First-principles data

Ag2GaGeTe4 (#82), Fe_Ga, 1 in 4 by DFT (r2SCAN) → substitution energy 0.35 eV